Simulation summary

crystal & symmetry & method & lattice parameter a [Å] \\
\hline
CdZn$_3$S$_4$ & P-43m, No. 215 & PBE & 5.566 \\